When H transfer from adsorbed Mo(N(CH3)2)4 to the surface to form Mo(CH3NCH2)(N(CH3)2)3* + H* on Mo(110) already covered with 9.1 C atoms/nm² (A = 1.75 nm²) is calculated with RPBE//rev-vdW-DF2 (remark: the layer has a lower arrangement that the search missed; the surface itself rearranges; counts from the reactant's rearranged layer; may include a further rebuilding of the surface; the clean surface's value is doubtful; the clean surface's cell may differ in width), the ETS(covered) − ETS(clean), both relative to the gas phase is -0.38 eV.
When the reaction Ru(cymene)(chd)* → Ru(cyclo[CH2CHCHCHCHCH])(cymene)* + H* on Ru(0001) precovered with 10.1 H per nm² (1.59 nm² cell, chd: 1,3-cyclohexadiene, cymene: p-cymene) is calculated with RPBE//rev-vdW-DF2 (remark: the search may have missed a lower arrangement of the layer), the ETS(covered) − ETS(clean), both relative to the gas phase is 0.31 eV.